Simulation summary

crystal & system & functional & remark & 0 K bond dissociation energy [eV] \\
\hline
dissociation of gaseous SnCl2(NH3) into SnCl2 and NH3 & - & PBE0-D3(BJ)//ωB97X-D3(BJ) & not checked against measurements & 0.92 \\
gas-phase dissociation HNiPr2 → NHiPr + iPr & parent molecule: diisopropylamine & r²SCAN-D4//ωB97X-D3(BJ) & not checked against measurements & 3.00 \\
gas-phase dissociation AlMe(OSiH3) → AlMe + SiH3O & - & ωB97M-V//ωB97X-D3(BJ) & not checked against measurements & 4.09 \\
gas-phase dissociation CuCl(SMe2) → Cu(SMe2) + Cl & - & PBE0-D3(BJ)//ωB97X-D3(BJ) & not checked against measurements & 4.89 \\
reaction HfCl3(g) → HfCl2(g) + Cl(g) & - & PBE0-D3(BJ)//ωB97X-D3(BJ) & not checked against measurements & 5.24 \\
the gas-phase dissociation Ta(NMe2)3 → Ta(NMe2)2 + NMe2 & - & ωB97M-V//ωB97X-D3(BJ) & not checked against measurements & 3.67 \\
the gas-phase dissociation OsO2Cl → OsOCl + O & - & B2GP-PLYP-D3(BJ)//ωB97X-D3(BJ) & not checked against measurements; includes a large, rough spin-orbit shift & 6.17 \\
gas-phase dissociation Rh(allyl)2 → Rh(allyl) + allyl & - & PBE0-D3(BJ)//ωB97X-D3(BJ) & not checked against measurements & 2.54 \\
gas-phase dissociation Zn(allyl)2 → Zn(allyl) + allyl & - & PBE0-D3(BJ)//ωB97X-D3(BJ) & not checked against measurements & 2.19 \\
gas-phase dissociation Mo(cod) → Mo + cod & cod: 1,5-cyclooctadiene & PBE0-D3(BJ)//ωB97X-D3(BJ) & not checked against measurements & 1.77 \\
the gas-phase dissociation RuOCl4 → RuCl4 + O & - & PBE0-D3(BJ)//ωB97X-D3(BJ) & not checked against measurements; a ground state's spin is unsure & 3.08 \\
reaction PdBr2(g) → PdBr(g) + Br(g) & - & r²SCAN-D4//ωB97X-D3(BJ) & not checked against measurements & 2.18 \\
gas-phase dissociation MoCpCl2 → MoCpCl + Cl & - & PBE0-D3(BJ)//ωB97X-D3(BJ) & not checked against measurements & 3.91 \\
reaction PtF6(g) → PtF5(g) + F(g) & - & r²SCAN-D4//ωB97X-D3(BJ) & not checked against measurements & 2.82 \\
the gas-phase dissociation C2H5F → CH2FCH2 + H & parent molecule: fluoroethane & B2GP-PLYP-D3(BJ)//ωB97X-D3(BJ) & not checked against measurements & 4.27 \\
the gas-phase dissociation InHFCl → InHCl + F & - & PBE0-D3(BJ)//ωB97X-D3(BJ) & not checked against measurements & 4.62 \\
the gas-phase dissociation AlH(tBu) → Al(tBu) + H & - & B2GP-PLYP-D3(BJ)//ωB97X-D3(BJ) & not checked against measurements & 1.96 \\
gas-phase dissociation Ru(PhEt) → Ru + PhEt & PhEt: ethylbenzene & PBE0-D3(BJ)//ωB97X-D3(BJ) & not checked against measurements; an atom's spin-orbit lowering may be too small & 1.80 \\
reaction CuCl(PH3)(g) → Cu(PH3)(g) + Cl(g) & - & r²SCAN-D4//ωB97X-D3(BJ) & not checked against measurements & 5.04 \\
the gas-phase dissociation SiCl2(SMe2) → SiCl(SMe2) + Cl & - & PBE0-D3(BJ)//ωB97X-D3(BJ) & not checked against measurements & 4.21 \\
gas-phase dissociation HfEtCl → HfCl + C2H5 & - & PBE0-D3(BJ)//ωB97X-D3(BJ) & not checked against measurements; the spin-orbit correction may lower a closed shell slightly too much & 2.85 \\
the gas-phase dissociation Si(nPr)Cl3 → Si(nPr)Cl2 + Cl & - & PBE0-D3(BJ)//ωB97X-D3(BJ) & not checked against measurements & 4.69 \\
the gas-phase dissociation NEt → H2CN + CH3 & parent molecule: ethylnitrene & ωB97M-V//ωB97X-D3(BJ) & not checked against measurements & 0.97 \\
reaction TiHCl3(g) → TiHCl2(g) + Cl(g) & - & ωB97M-V//ωB97X-D3(BJ) & not checked against measurements & 3.99 \\